Calculated properties

formula	symmetry	method	result
VCr2Na2Se6	C2/m	DFT-r2SCAN	magnetic moment at the Cr site 2.92 Bohr magnetons; magnetic moment at the V site 1.55 Bohr magnetons
Co13Y3B2	P6/mmm	DFT-r2SCAN	magnetic moment at the B site -0.07 Bohr magnetons
Pd8Ni4La	I4/mmm	DFT-r2SCAN	magnetic moment at the La site -0.06 Bohr magnetons; magnetic moment at the Ni site 0.96 Bohr magnetons
CrCu2K3Cl9	C2/m	r2SCAN+U	magnetic moment at the Cu site 0.31 Bohr magnetons; magnetic moment at the Cr site 2.75 Bohr magnetons
Th(BH4)3	Fm-3c	DFT-r2SCAN	magnetic moment at the Th site 0.24 Bohr magnetons
Pt6MnHf	P4/mmm	DFT-r2SCAN	magnetic moment at the Mn site 4.19 Bohr magnetons
C16H32N6NiO14	P-1	r2SCAN+rVV10	magnetic moment at the Ni site 1.68 Bohr magnetons
OsAgOCl4	P-1	r2SCAN+rVV10	magnetic moment at the Ag site 0.11 Bohr magnetons
Pd14NiSb	Amm2	DFT-r2SCAN	magnetic moment at the Ni site 1.07 Bohr magnetons
TaCrCuO6	P4_2nm	r2SCAN+U	magnetic moment at the Cu site 0.97 Bohr magnetons; magnetic moment at the Cr site -1.65 Bohr magnetons
CsMnICl6	C2	r2SCAN+U+rVV10	magnetic moment at the Mn site 3.72 Bohr magnetons; magnetic moment at the I site -0.30 Bohr magnetons
monoclinic Mo3Gd2O12	-	DFT-r2SCAN	magnetic moment at the Gd site 6.88 Bohr magnetons
Ti5B2Sb	I4/mcm	DFT-r2SCAN	magnetic moment at the B site -0.04 Bohr magnetons
CrMnCo2	P4/mmm	DFT-r2SCAN	magnetic moment at the Cr site -3.02 Bohr magnetons; magnetic moment at the Mn site 3.16 Bohr magnetons; magnetic moment at the Co site 1.56 Bohr magnetons
YbNaSiO4	Pnma	DFT-r2SCAN	magnetic moment at the Yb site 0.95 Bohr magnetons
GaCo3Mo2	P6_3/mmc	DFT-r2SCAN	magnetic moment at the Mo site 0.31 Bohr magnetons; magnetic moment at the Co site 1.90 Bohr magnetons; magnetic moment at the Ga site -0.04 Bohr magnetons
ZnCrB2O6	R-3	r2SCAN+U	magnetic moment at the Cr site 1.82 Bohr magnetons
Ni6Y12Sb	Im-3	DFT-r2SCAN	magnetic moment at the Ni site 0.05 Bohr magnetons
La4FeSn	Immm	DFT-r2SCAN	magnetic moment at the Fe site 2.25 Bohr magnetons; magnetic moment at the Sn site -0.04 Bohr magnetons
Ni3Pt4Sb	I4/mmm	DFT-r2SCAN	magnetic moment at the Pt site 0.19 Bohr magnetons
Ba2Zn3Ga2	C2/m	DFT-r2SCAN	magnetic moment at the Ba site 0.03 Bohr magnetons
PdFeTa2	P4/mmm	DFT-r2SCAN	magnetic moment at the Ta site -0.07 Bohr magnetons; magnetic moment at the Fe site 1.59 Bohr magnetons
Bi6GaO12	R-3	DFT-r2SCAN	magnetic moment at the Bi site 0.03 Bohr magnetons
Mn2TiB4	Immm	DFT-r2SCAN	magnetic moment at the Ti site -0.04 Bohr magnetons; magnetic moment at the Mn site 2.35 Bohr magnetons
Cs2RbUBr8	P2/m	r2SCAN+rVV10	magnetic moment at the U site 1.23 Bohr magnetons